First-principles data

At the GGA-PBEsol level, bismuth chromite [R32, no. 155] (-3% uniaxial strain along [0001]) (remark: without LO-TO splitting) shows a top optical phonon of 612 cm⁻¹.